Crystal	Symmetry	Theory	Result
RuCs3Cl6	C2/m	r2SCAN+rVV10	volume 33.1 A^3/atom
In<sub>3</sub>(BF<sub>4</sub>)<sub>2</sub>	R-3m	r2SCAN	plasma frequency 2.20 eV; r.m.s. Fermi speed 4.49 ×10⁵ m/s; λ × ρ<sub>0</sub> 48.8 ×10⁻¹⁶ Ω m²; lowest plasma frequency ω<sub>p</sub> 0.01 eV; largest principal plasma frequency 2.69 eV; ρλ product along the best axis 32.6 ×10⁻¹⁶ Ω m²
Na<sub>2</sub>AgF<sub>6</sub>	P2<sub>1</sub>/c	r2SCAN	effective mass of electrons at an angle of 4° to the normal of the ab plane 19 mₑ
LaAcNb<sub>2</sub>O<sub>8</sub>	I-4	r2SCAN	volume 14.7 A^3/atom
Ti10Sn3Bi3	P-62m	r2SCAN	per-atom electron population of the occupied Bi(6s) states 1.6; barycentre of the filled part of the Bi 6s band referenced to the Fermi energy -12.14 eV; per-atom electron population of the occupied Bi(6p) states 3.7; barycentre of the filled part of the Bi 6p band referenced to the Fermi energy -3.83 eV
KPbSb	P6<sub>3</sub>mc	r2SCAN+rVV10	volume 37.3 A^3/atom
SrLa12Co6	Im-3	r2SCAN	principal component of the electric field gradient at the strontium site 0.15 ×10²¹ V/m²; asymmetry parameter η of the Sr EFG tensor 0.58; unsigned quadrupole coupling constant (QCC) of Sr 1.11 MHz; highest pure quadrupole resonance frequency of strontium 0.180 MHz; principal component of the electric field gradient at the lanthanum site -10.4 ×10²¹ V/m²; asymmetry parameter η of the La EFG tensor 0.46
YHfSn	P4/nmm	r2SCAN	calculated band-gap energy 0.00 eV
BaLa<sub>2</sub>RuO<sub>7</sub>	P2<sub>1</sub>/c	r2SCAN	incompressibility 100 GPa
C4H12N2O8P2Zn2	P-1	r2SCAN+rVV10	m<sub>h</sub>* along c 9.2 mₑ
TaIrAl	I4mm	r2SCAN	reflectance at 450 nm 46 %; reflectance at 550 nm 49 %; reflectance at 633 nm 49 %; reflectance at 650 nm 48 %
Yb2(SeO4)3	P21/c	r2SCAN	energy above hull (E<sub>hull</sub>) 0.0 meV/atom; E<sub>coh</sub> per atom 4.27 eV/atom; density ρ 4.51 g/cc; formation energy E<sub>f</sub> calculated with spin–orbit coupling (SOC) -1.592 eV/atom